NbSeTe, freestanding sheet
functional: PBE+D3(BJ)
unit cell dimension a: 3.533 Å
average nearest-neighbor distance: 2.660 Å
z_max − z_min of the atomic positions: 3.516 Å

ScSbSeTe2, freestanding sheet, bilayer, 180° twist, Te on top of Se
functional: hybrid DFT (HSE06)
remark: doubtful: the step to a band edge, which was taken from another method's bands, may not hold here
calculated energy band gap: 0.00 eV

Tl2Al2SSe3 in P3m1
functional: PBE+D3(BJ)
harmonic mean of the directional hole effective masses: 0.280 m_0

molybdenum disulphide (MoS2), freestanding sheet, parallel-stacked bilayer, S on top of S
functional: hybrid DFT (HSE06)
calculated energy band gap: 2.15 eV

H2CaCdO2Cl2 in P3m1, 2/2 superlattice
functional: DFT-PBE
remark: doubtful
harmonic mean of the directional hole effective masses: 2.147 m_0

Al3Ga3As2Sb4 in Pm, 1/1 superlattice
functional: PET-OMat-S (machine-learned potential)
bulk modulus: 50 GPa

Sb2SeTe2, freestanding sheet, bilayer, 180° twist, Te on top of Se
functional: PBE+D3(BJ)
binding energy per unit area between the two layers: 0.236 J m-2

KGeSb in P6_3mc
functional: DFT (LDA)
calculated energy band gap: 0.23 eV

Sc2TaNbO8 in Cmmm, 2/2 superlattice
functional: DFT (r2SCAN)
E_f: -3.37 eV/atom

ordered InI0.5Br0.5 in Amm2, 1/1 superlattice
functional: DFT (LDA)
CBM effective mass: 0.22 m_0

YScAlN3 in P2/c, 2/2 superlattice
functional: PET-OMAD-S (machine-learned potential)
E_f: -1.61 eV/atom

InGaSSe, sheet, two layers, parallel, S over Se
functional: PET-MAD-S 1.6+D3(BJ) (machine-learned potential)
binding energy per unit area between the two layers: 0.166 J m-2

Ag2TaNbO6 in R32, 2/2 superlattice
functional: DFT (r2SCAN)
average volume per atom: 12.1 A^3/atom

SrCaFe2O4 in P4/mmm, 2/2 superlattice
functional: PET-OMat-S (machine-learned potential)
average volume per atom: 13.6 A^3/atom

Tl2TeCl6 in Fm-3m
functional: DFT-PBE
harmonic mean of the directional hole effective masses: 5.697 m_0

yttrium tantalate (YTaO4) in P2_1
functional: MACE-MPA-0 (machine-learned potential)
bulk modulus: 157 GPa

TaSnSe2S2 in Pm, 1/1 superlattice
functional: DFT-PBE
remark: doubtful: it includes the strain energy of another functional's geometry
E_f: -0.60 eV/atom

HgZnSiSe2S2 in P-4, 2/2 superlattice
functional: PET-OMAD-S (machine-learned potential)
E_f: -0.48 eV/atom

ordered K0.5Na0.5Au in P4/mmm
functional: DFT-PBEsol
E_f: -0.14 eV/atom

In2Ga2P2SbAs in P3m1, 1/1 superlattice
functional: DFT-PBE
frequency of the highest optical mode at Γ in the computed cell: 332.9 cm-1

Ag2GaAlSe4 in I-4
functional: DFT-PBEsol
average volume per atom: 24.2 A^3/atom

WSeTe, freestanding sheet, bilayer, 180° twist, Se above a hollow site
functional: HSE03
calculated smallest direct gap: 1.034 eV

VPO3, freestanding sheet, two monolayers stacked with a 180° twist, oxygen above oxygen
functional: DFT (LDA)
remark: doubtful: the cells may be in different spin or electronic states, so their differences needn't come from the stated change
net spin moment: 0.00 μB per atom

SnSSe, freestanding sheet
functional: r2SCAN+D3(BJ)
unit cell dimension a: 3.739 Å
average nearest-neighbor distance: 2.627 Å
z_max − z_min of the atomic positions: 3.042 Å